DFT results

crystal, symmetry, case, theory, remark, result
Ti(CH3CH(CH3)O)3 adsorbed on N/Ti-terminated TiN(100), -, -, optB88-vdW//rev-vdW-DF2, the same calculation in rev-vdW-DF2 missed its lab check, "formation energy taking Ti(s), CH4(g), H2O(g) and H2(g) as the reference states 0.15 eV"
Ru(0001) with adsorbed CH3C(C)CCH2, -, -, optB88-vdW//rev-vdW-DF2, the same calculation in rev-vdW-DF2 missed its lab check, formation energy with CH4(g) and H2(g) as reference states 3.84 eV
"SiH2Cl on SiCl-covered, Si-terminated CoSi2(111) (SiCl coverage 5.4 nm⁻²)", -, slab area 1.12 × 10⁻¹⁴ cm² per cell, rev-vdW-DF2, this method missed its lab check on clean surfaces, "E_form (ref. SiH4(g), HCl(g), H2(g)) -1.62 eV; adsorption energy relative to that on the clean surface (positive = destabilized) 0.13 eV"
AlH(EtCp) adsorbed on Al/Co-terminated CoAl(110), -, -, optB88-vdW//rev-vdW-DF2, "the same calculation in rev-vdW-DF2 missed its lab check; some starts fell apart, so it may be short-lived", "ΔE_f (vs. Al(s), CH4(g), H2(g)) 4.64 eV"
CH3CH(CH3)NC(CH3)NC(CH)CH3 adsorbed on Co/Si-terminated CoSi(100), -, -, RPBE//rev-vdW-DF2, the same calculation in rev-vdW-DF2 missed its lab check, "E_form (ref. CH4(g), NH3(g), H2(g)) 10.08 eV"
Sc(C2H4)Br2 on the Al/Sc-terminated (111) surface of Al3Sc, -, -, optB88-vdW//rev-vdW-DF2, the same calculation in rev-vdW-DF2 missed its lab check, "formation energy taking Sc(s), HBr(g), CH4(g) and H2(g) as the reference states -3.95 eV"
adsorbed SiF3 on Si-terminated NiSi2(111), -, -, r²SCAN+rVV10//rev-vdW-DF2, the same calculation in rev-vdW-DF2 missed its lab check, "E_form (ref. HF(g), SiH4(g), H2(g)) -4.76 eV"
SiF2CH3 adsorbed on the Si-terminated (112) surface of tetragonal MoSi2, -, -, rev-vdW-DF2, this method missed its lab check, "ΔE_form (ref. CH4(g), SiH4(g), HF(g), H2(g)) -3.19 eV"
N on O's site in amorphous InGaZnO4 of low density (5.24 g/cm³), -, "at an O site originally bonded to Ga at 1.80 Å, Ga at 1.87 Å, Zn at 1.95 Å, Fermi level at the conduction band minimum, against ½N2 and ½O2", r2SCAN, "a learned potential made the glass; not checked against measurements, and a related check on crystals missed; one site in one model", E_f (q = -1) 4.25 eV
SiCl3 adsorbed on Si-terminated NbSi2(10-12), -, -, RPBE//rev-vdW-DF2, the same calculation in rev-vdW-DF2 missed its lab check, "E_form (ref. HCl(g), SiH4(g), H2(g)) -2.08 eV"
Rh, "Fm-3m, cubic", Rh divacancy, r2SCAN, "this method missed its lab check on diffusion in compounds, but not in pure metals", defect formation energy 3.57 eV
interstitial N2 molecule in a-GaZnO with Ga:Zn = 5:1, -, "at the edge of a void, where it stays intact as N2 at net charge 0, neither N attached to a metal, electron chemical potential at the CBM, N2 gas reservoir", HSE06, a learned potential made the glass; not checked against measurements; without dispersion; one site in one model, E_f (q = 0) 1.34 eV
single Cl-for-O substitution in an amorphous oxide with cation composition In:Ga:Zn = 4:1:1, -, "O site, original bond lengths Ga–O 2.00 Å, Zn–O 2.07 Å, In–O 2.27 and 2.30 Å, E_F at the CBM, referenced to ½Cl2 and ½O2", DD-PBE0, a learned potential made the glass; not checked against measurements; one site in one model; includes a lasting rearrangement of the glass, E_f (q = +1) 1.50 eV
HCO adsorbed on Ir(111), -, -, rev-vdW-DF2, this method missed its lab check, "E_form (ref. CH4(g), H2O(g), H2(g)) 1.14 eV"
a Ge vacancy near the interface of pseudomorphic Si0.75Ge0.25 on Si(001), -, "7.6 Å into the Si0.75Ge0.25 from interface 1, at a site bonded to 2 Ge + 2 Si, Fermi level at the VBM of Si0.75Ge0.25, against Ge", r2SCAN, one site in one model; not checked against measurements, E_f (q = +2) 3.80 eV; E_f (q = +1) 3.53 eV; E_f (q = 0) 3.35 eV; E_f (q = -1) 3.62 eV
Si adatom on Mo(110) precovered with 16.9 Si atoms per nm², -, slab area 1.12 × 10⁻¹⁴ cm² per cell, optB88-vdW//rev-vdW-DF2, the same calculation in rev-vdW-DF2 missed its lab check on clean surfaces, formation energy with SiH4(g) and H2(g) as reference states 0.21 eV; adsorption energy relative to that on the clean surface (positive = destabilized) 1.27 eV